1. orthorhombic Mg2GaSi (Amm2), -1.5% uniaxial strain along [100]: DFT-HSE06 (remark: without LO-TO splitting) maximum zone-center phonon frequency (no LO-TO splitting) 344 cm-1